First-principles data

crystal	space group	system	method	remark	result
a-InGaZnO (In:Ga:Zn = 2:1:1)	-	In atom (bonded to 5 O and 1 H; to 6 O without the defect; 2.29 Å from the defect) at an O vacancy holding one H (charge +1; as H on metal; the missing O was bonded to 3 In and 1 Zn; nearest metals In at 1.9 Å, In at 2.2 Å, In at 2.3 Å, Ga at 3.5 Å and Zn at 3.5 Å)	HSE06 on r2SCAN geometries	such values missed their lab check, which had only other elements; a learned potential made the glass; includes a lasting rearrangement of the glass	¹¹⁵In NQCC (C_Q) 294 MHz
Ge-site-doped SiGe (F-43m) with 7.3×10²⁰ In atoms per cm³ (3.12% of that sublattice)	-	ordered alloy, periodic dopants in charge state q = 0, undoped lattice parameters from r2SCAN, w/o SOC	LAK on r2SCAN geometries	not checked against measurements	undoped-host L-valley offset EL − Ec 0.451 eV; doping-induced shift of the L valley relative to the conduction band edge 0.018 eV
4H-carborundum	P6_3mc, no. 186	Zn substituting for C, lattice site of multiplicity 2 and Wyckoff letter b, bonded to 4 Si, bond lengths averaging 1.88 Å	r2SCAN	-	zinc Bader net charge at a total defect charge of +4 0.17 e; zinc Bader net charge at a total defect charge of +3 -0.22 e; zinc Bader net charge at a total defect charge of -1 -0.94 e; zinc Bader net charge at a total defect charge of -2 -1.06 e
Ar–Xe pair (neutral atoms, isolated)	-	collision treated classically, repulsive wall only, lowest state found, as a function of relative translational energy	scalar-relativistic ωB97M-V	the same calculation in r2SCAN missed its lab check on noble gases' repulsion below 80 eV	momentum-transfer cross section at 100 eV 5.26 Å²; momentum-transfer cross section at 300 eV 3.00 Å²; momentum-transfer cross section at 1000 eV 1.45 Å²; momentum-transfer cross section at 3000 eV 0.699 Å²
product complex for the gas-phase abstraction reaction IrF6 + H → IrF5 + HF	-	triplet state	r2SCAN-D4//ωB97X-D3(BJ)	not checked against measurements; strong spin-orbit coupling is left out	enthalpy minus the summed enthalpies of the isolated reactants, all at 298 K -267.0 kJ mol⁻¹
a-InGaZnO (In:Ga:Zn = 3:1:2)	-	O atom (bonded to 2 In and 1 Ga; to 1 In, 1 Ga and 1 Zn without the defect; 3.71 Å from the defect) at interstitial H (charge +1; as a hydroxyl; nearest metals Zn at 2.4 Å, In at 2.5 Å, Ga at 2.6 Å, Ga at 2.9 Å and In at 2.9 Å)	r2SCAN	such values missed their lab check; a learned potential made the glass; includes a lasting rearrangement of the glass	¹⁷O C_Q 5.48 MHz; asymmetry ηQ of the quadrupole coupling tensor 0.67
gallium and niobium co-doped tetragonal-phase HfO2 (P42/nmc), at 12.5% and 12.5% of cation sites, respectively	-	stress-free, Hf24Ga4Nb4O64 SQS supercell, one configuration	LDA	not checked against measurements; the tetragonal cell is distorted, and is tetragonal only on average; the cell is held, and may deform if free	ε∞ (mean) 5.33
5L-WS2 in the AbA BcB AbA BaB AcA configuration	-	stacking written from the bottom layer up, anion sites capitalized	rev-vdW-DF2	not checked against measurements	computed electronic band gap 1.07 eV
indium gallium zinc oxide	P2/m, no. 10	N interstitial defect, row-ordered Ga/Zn, charge state +2, S = 1/2, approximate Cs symmetry	HSE06	-	spin population summed over all Ga atoms 0.00 electrons; spin population summed over all In atoms 0.01 electrons; spin population summed over all N atoms 0.68 electrons; spin population summed over all O atoms 0.31 electrons; spin population summed over all Zn atoms 0.01 electrons
Ru2Al3	I4/mmm	-	PBEsol	not checked against measurements	electron-phonon coupling constant λ 0.166; transport electron-phonon coupling constant λtr along a 0.154; transport electron-phonon coupling constant λtr along c 0.187; logarithmically averaged phonon energy ħω_log 23.8 meV
amorphous In-Ga-Zn oxide (In:Ga:Zn = 4:2:3)	-	O atom (bonded to 4 In; 3.70 Å from the defect) at an O vacancy (charge +2; the missing O was bonded to 3 In and 1 Ga; nearest metals In at 2.0 Å, In at 2.4 Å, In at 2.7 Å, Ga at 2.9 Å and In at 3.2 Å)	r2SCAN	such values missed their lab check; a learned potential made the glass	¹⁷O C_Q -2.05 MHz; asymmetry ηQ of the quadrupole coupling tensor 0.44
interstitially incorporated H close to where the SiO2 film meets the Si(001) substrate in model 3	-	d = 8.3 Å into Si from interface 1, 2-fold Si coordination for q = +1, 1-fold for q = -1	TASK	one site in one model; the same calculation in HSE06 missed its lab check	defect level (+1/-1) above EV of silicon 0.61 eV